First-principles data

When TaFe2Pt (100) [I-4m2, tetragonal] (7.4 Å thick layer) is calculated with HSE06, the average DOS within approximately ±0.2 eV of the Fermi level is 0.430 states/eV per atom, the near-EF spin polarization is 4.38 % and the largest on-site spin moment is 3.329 μ_B. We ran PBEsol on Mn6CN2 [P-31m] and found that its average DOS within approximately ±0.2 eV of the Fermi level is 0.815 states/eV per atom, its near-EF spin polarization is 11.49 %, its Hill-averaged shear modulus GH is 109.7 GPa, its aggregate Young's modulus Y (VRH) is 286.9 GPa, its single-crystal elastic constant C11 is 370.6 GPa and its single-crystal elastic constant C12 is 177.0 GPa. We ran HSE06 on the (0001) surface of Hf3ZrIn3 [P63/m] (5.0 Å film) and found that its average DOS within approximately ±0.2 eV of the Fermi level is 0.766 states/eV per atom. When the (001) surface of YMoO3 [Pnma] (10.4 Å film) is calculated with LDA (remark: not the ground state), the average DOS within approximately ±0.2 eV of the Fermi level is 0.761 states/eV per atom, the near-EF spin polarization is 11.57 % and the largest on-site spin moment is 1.490 μ_B. When a (001) surface slab of Y5GeTe4 (ca. 9 Å thick) is calculated with r2SCAN, the average DOS within approximately ±0.2 eV of the Fermi level is 0.434 states/eV per atom. When the (11-20) surface of CaIn2Ge2 [P-3m1] (6.6 Å film) is calculated with PBEsol, the average DOS within approximately ±0.2 eV of the Fermi level is 0.334 states/eV per atom. We ran LDA on CdHg2Te3 [F222] and found that its average DOS within approximately ±0.2 eV of the Fermi level is 0.374 states/eV per atom. We ran mTASK on BaAg3Sn (100) [I4mm, tetragonal] (7.4 Å thick layer) and found that its average DOS within approximately ±0.2 eV of the Fermi level is 0.481 states/eV per atom. We ran LDA on a (111) surface slab of PrSn3 (approximately 8 Å thick, with Pb on the outermost Sn sites) (remark: doubtful) and found that its average DOS within approximately ±0.2 eV of the Fermi level is 3.266 states/eV per atom. We ran PBEsol on HfTaMn2 (110) [P4/mmm, tetragonal] (6.5 Å thick layer) (remark: doubtful) and found that its average DOS within approximately ±0.2 eV of the Fermi level is 1.141 states/eV per atom and its largest on-site spin moment is 1.812 μ_B. When BaAu2SnSb [I-4m2] is calculated with MGGAC, the average DOS within approximately ±0.2 eV of the Fermi level is 0.339 states/eV per atom. When HfNi2Cu [I4/mmm, tetragonal] is calculated with HISS+SOC, the average DOS within approximately ±0.2 eV of the Fermi level is 0.286 states/eV per atom and the mean magnitude of the group velocity on the Fermi surface is 6.526 10⁵ m/s. When Y3CBi [P63/mmc] is calculated with r2SCAN, the average DOS within approximately ±0.2 eV of the Fermi level is 0.981 states/eV per atom. When a (110) surface slab of MgYPt2 (approximately 7 Å thick, with In on the outermost Mg sites) is calculated with r2SCAN, the average DOS within approximately ±0.2 eV of the Fermi level is 0.321 states/eV per atom. When CoPtCu (110) [P4mm, tetragonal] (5.7 Å thick layer) is calculated with PBEsol, the average DOS within approximately ±0.2 eV of the Fermi level is 0.966 states/eV per atom, the near-EF spin polarization is -40.66 % and the largest on-site spin moment is 1.972 μ_B. We ran HSE06 on TaNi2Al3 (110) [P4/mmm, tetragonal] (8.1 Å thick layer) and found that its average DOS within approximately ±0.2 eV of the Fermi level is 0.469 states/eV per atom. When TiSiSb [P4/nmm, tetragonal] is calculated with N12-SX, the average DOS within approximately ±0.2 eV of the Fermi level is 0.356 states/eV per atom. We ran PBEsol on a (001) film of Au2Ag3Zn6 (about 10 Å thick (on the ordered crystal's own axes), with Cu for the outermost Au) (remark: doubtful) and found that its average DOS within approximately ±0.2 eV of the Fermi level is 0.341 states/eV per atom. We ran PBEsol on La3ZnN (11-20) [R-3c, rhombohedral] (10.6 Å thick layer) and found that its average DOS within approximately ±0.2 eV of the Fermi level is 0.951 states/eV per atom. We ran PBEsol on the (10-10) surface of Hf2PdP2 [P63/mmc] (13.5 Å film) and found that its average DOS within approximately ±0.2 eV of the Fermi level is 0.310 states/eV per atom. We ran BLYP on Y2CoZn [P4/mmm, tetragonal] and found that its average DOS within approximately ±0.2 eV of the Fermi level is 0.716 states/eV per atom, its mean magnitude of the group velocity on the Fermi surface is 4.120 10⁵ m/s, its near-EF spin polarization is 0.18 % and its largest on-site spin moment is 0.648 μ_B. When Ti4VGa5 (110) [P4/mmm, tetragonal] (5.8 Å thick layer) is calculated with r2SCAN (remark: doubtful), the average DOS within approximately ±0.2 eV of the Fermi level is 0.527 states/eV per atom, the near-EF spin polarization is -15.83 % and the largest on-site spin moment is 2.191 μ_B. When CsCl-type ErZn (110) (5.0 Å thick layer) is calculated with PBEsol, the average DOS within approximately ±0.2 eV of the Fermi level is 3.767 states/eV per atom, the near-EF spin polarization is -76.11 % and the largest on-site spin moment is 2.363 μ_B. We ran HSE06 on PtAuAg2 [P-6m2, hexagonal] and found that its average DOS within approximately ±0.2 eV of the Fermi level is 0.267 states/eV per atom and its mean magnitude of the group velocity on the Fermi surface is 12.35 10⁵ m/s.